When La2 O2 Se1 (P-3m1) (+1% [0001] uniaxial strain) is calculated with PBEsol (remark: doubtful), the mean electron effective mass is 0.84 electron masses. When Hf1 S1 Se1 (P2/m) is calculated with rev-vdW-DF2 (remark: without LO-TO splitting), the highest zone-center phonon frequency is 308 cm⁻¹. When I3 Pb1 Tl1 (Pm-3m) is calculated with PBEsol, the calculated band gap is 1.34 eV. When I3 Pb1 Tl1 (Cmcm) is measured, the band gap is 2.3 eV (indirect). When KLaZr2O6 (I-42m) (+1.6% biaxial strain in the (001) plane) is calculated with PBE, the lattice constant a is 5.872 Å, the lattice constant c is 8.374 Å, the density is 5.250 g/cm³, the mean distance to the nearest neighbour is 2.221 Å, the shortest distance from Zr to its first shell of neighbours is 2.093 Å and the longest distance from Zr to its first shell of neighbours is 2.141 Å. When Fe2 Mn1 Ni2 Pd1 (Cm) ((001)-plane biaxial strain: +2.4%, cell clamped out of plane) is calculated with PBEsol (remark: doubtful), the energy relative to the unstrained cell is 16.29 meV/atom. We ran PBE on La1 Mg1 Mo1 O6 Rb1 (F-43m) and found that its calculated band gap is 1.97 eV. We ran PBE0@PBE on In2AlP2As (P3m1) and found that its calculated smallest direct gap is 1.722 eV. We ran rVV10 on Mo1 S1 Te3 W1 (P3m1) (-2% [1-100] uniaxial strain) and found that its calculated band gap is 0.46 eV. We ran PBE on Ba2 Hg1 Mn1 S4 (P4/mmm) ((001)-layered antiferromagnetic order) and found that its net magnetic moment is 0.00 μB per atom. We ran PBE0@PBE on LiBr (Pm-3m) and found that its calculated band gap is 4.93 eV. Experiment gives LiBr (NaCl structure, Fm-3m) a band gap of 7.6 eV. We ran LDA on Nb3MoRu4 (Pmmm) (at 20 GPa) and found that its density of states within about 0.2 eV of the Fermi level is 1.241 states/eV per atom. When CuSbBr4 (P2/m) (at 4 GPa) is calculated with HSE03, the calculated smallest direct gap is 1.752 eV. When C6 Li1 (P6/mmm) (ε_biax = +1.5% in the (0001) plane) is calculated with PBEsol, the volume is 8.6 Å³ per atom. We ran LDA on a 2D slab of Mn1 P1 Se3 (remark: not the ground state) and found that its density of states within about 0.2 eV of the Fermi level is 0.404 states/eV per atom, its spin polarisation near the Fermi level is 61.88 % and its largest spin moment on one atom is 4.308 μB. We ran PBE on Nb2 O12 Pb2 Sr1 Zr2 (R-3m) and found that its mean electron effective mass is 0.54 electron masses. When zinc-blende HfC (F-43m) is calculated with PET-OMat-S (machine-learned potential), the volume is 16.0 Å³ per atom.